Calculated properties

Q: What does GGA-PBEsol give for tetragonal HfZrS4 (space group P-4m2, #115)?
A: The lattice constant a is 4.352 Å, the lattice constant c is 6.304 Å, the density is 5.534 g/cm³, the mean distance to the nearest neighbour is 2.528 Å and the shortest distance from Zr to another atom is 2.531 Å.

Q: What does GGA-PBE give for Ga2LuAlO6 (space group R3) (+2% uniaxial strain along [0001])?
A: The lattice constant a is 5.166 Å, the lattice constant c is 13.85 Å, the density is 6.805 g/cm³, the mean distance to the nearest neighbour is 1.961 Å, the shortest distance from Lu to its first shell of neighbours is 2.152 Å and the longest distance from Lu to its first shell of neighbours is 2.340 Å.

Task: estimate the GGA-PBEsol result for rhombohedral Hg4SeTe3 (space group R3m, #160) (under biaxial strain of -4.5% in the (0001) plane).
Answer: lattice constant a 4.343 Å, lattice constant c 46.25 Å, density 8.335 g/cm³, mean distance to the nearest neighbour 2.719 Å, shortest distance from Se to its first shell of neighbours 2.620 Å and longest distance from Se to its first shell of neighbours 2.670 Å

Q: What does GGA-PBE give for TaWMo2P4 (space group Pmm2)?
A: The lattice constant a is 3.224 Å, the lattice constant b is 3.264 Å, the lattice constant c is 11.34 Å, the density is 9.474 g/cm³ and the mean distance to the nearest neighbour is 2.475 Å.

Task: estimate the GGA-PBEsol result for rhombohedral Ba3Ag2 (space group R-3, #148).
Answer: lattice constant a 10.32 Å, lattice constant c 18.99 Å, density 5.356 g/cm³, mean distance to the nearest neighbour 3.234 Å, shortest distance from Ba to its first shell of neighbours 3.363 Å and longest distance from Ba to its first shell of neighbours 4.040 Å

Q: What does GGA-PBEsol give for rhombohedral Li2GeMoS6 (space group R3, #146)?
A: The lattice constant a is 6.144 Å, the lattice constant c is 17.16 Å, the density is 3.328 g/cm³ and the mean distance to the nearest neighbour is 2.314 Å.

Q: What does GGA-PBE give for CoPt3GeSi3 (space group Pm) (at 2 GPa)?
A: The lattice constant a is 5.491 Å, the lattice constant b is 3.547 Å, the lattice constant c is 5.988 Å, the density is 11.40 g/cm³, the mean distance to the nearest neighbour is 2.396 Å and the shortest distance from Pt to its first shell of neighbours is 2.417 Å.

Q: What does GGA-PBE give for ZnSiPSb (space group Pmm2)?
A: The lattice constant a is 3.941 Å, the lattice constant b is 4.065 Å, the lattice constant c is 5.883 Å, the density is 4.338 g/cm³ and the mean distance to the nearest neighbour is 2.419 Å.

Task: estimate the GGA-PBEsol result for Mg3CdZn4O8 (space group Pm) (+2% uniaxial strain along [001]).
Answer: lattice constant a 5.605 Å, lattice constant b 3.265 Å, lattice constant c 11.09 Å, density 4.793 g/cm³, mean distance to the nearest neighbour 1.986 Å and shortest distance from Mg to its first shell of neighbours 1.966 Å

Task: estimate the GGA-PBE result for tetragonal SmNi2Sb2 (space group P4/nmm, #129).
Answer: lattice constant a 4.448 Å and lattice constant c 10.00 Å

Q: What does GGA-PBEsol give for orthorhombic GeSi5 (space group Imm2, #44) (ε_[001] = +3%, uniaxial)?
A: The lattice constant a is 3.845 Å, the lattice constant b is 11.53 Å, the lattice constant c is 5.640 Å, the density is 2.831 g/cm³, the mean distance to the nearest neighbour is 2.372 Å and the shortest distance from Ge to its first shell of neighbours is 2.408 Å.

Task: estimate the r²SCAN result for trigonal In2AlAsSb2 (space group P3m1, #156).
Answer: lattice constant a 4.443 Å, lattice constant c 10.89 Å, density 5.127 g/cm³, mean distance to the nearest neighbour 2.668 Å, shortest distance from Al to its first shell of neighbours 2.668 Å and longest distance from Al to its first shell of neighbours 2.702 Å